According to WC, Rh3 Sn1(111) (Pm-3m, No. 221) (thickness t = 4.5 Å) (remark: doubtful: it includes the strain energy of another functional's geometry) has a surface energy per unit area of 1.63 J m⁻². According to DFT-PBEsol, a neutral Si vacancy in C2 Si1 Ta1 (P-4m2, No. 115) (relative to the pure elements, supercell of 32 atoms) has a formation energy of 5.54 eV. According to r²SCAN+rVV10, Ge2 S5 Se1 Sn2 (P2$_1$, No. 4) has a density ρ of 4.129 g/cm^3, a mean nearest-neighbor separation of 2.321 angstrom, an a-axis length of 6.864 angstrom, a b of 10.17 angstrom, a c lattice constant of 7.425 angstrom and a lattice parameter β (conventional cell) of 105.2 degrees. According to MACE-MPA-0 (machine-learned potential), the (11-20) surface of LiRuO3 (R-3c) (7.6 Å film) has a surface energy per unit area of 1.00 J m⁻². At the HISS level, Au1 Mn2 N1(11-20) (R-3m, No. 166) (thickness t = 7.2 Å) shows a computed energy gap of 0.00 eV. At the DFT-PBEsol level, a (10-10)-oriented film of In2 La3 Mg3 Pd1 (roughly 13 angstroms thick, using the ordered phase's crystallographic axes, outermost indium atoms replaced by gallium) shows an E$_{vac}$ − E$_F$ of 2.90 eV. At the SOGGA level, Ge substituting for B (next to 3 N) in As1 B5 N4 (Imm2, No. 44) (on 1 of 25 sublattice sites) shows an electronic DOS in a window of about ±0.4 eV centered on the Fermi energy of 0.050 states/eV per atom. According to PBEsol+DMFT, a sheet of MoTlOI4 (C2) (1 layer) (remark: not the ground state) has a largest persistent d-electron local moment in the paramagnet of 0.943 μ_B and a largest instantaneous d-shell magnetic moment of 1.796 μ_B. According to MS0, a neutral O vacancy (6-fold site) in Ba2 La1 Nb1 O6 (I4/m, No. 87) (40-atom host supercell) (remark: doubtful: the moment doesn't fit the electron count, so bands are partly filled on this k-mesh) has a computed largest energy gap near the Fermi level of 2.393 eV and a computed occupied-unoccupied gap of 0.000 eV. At the HSEsol+SOC level, Pd4 Pt1 Ta2(100) (C2/m, No. 12) (thickness t = 8.9 Å) (remark: doubtful: it includes the strain energy of another functional's geometry) shows a surface energy per unit area of 2.45 J m⁻². According to OFR2, Zr substituting for Ta in Ta$_2$AlC MAX phase (P6$_3$/mmc, No. 194) (with 6.25% zirconium) has an electronic DOS in a window of about ±0.4 eV centered on the Fermi energy of 0.308 states/eV per atom. In experiments on Cr3 Se4 (C2/m), the ordered moment is 3 μB (for Cr, 4.2 K, Cr II site). At the DFT-HSE06 level, Cr3 Se4 (P-1, No. 2) shows an electronic DOS in a window of about ±0.4 eV centered on the Fermi energy of 0.093 states/eV per atom and a largest single-site spin moment (m$_{max}$) of 3.262 μ_B.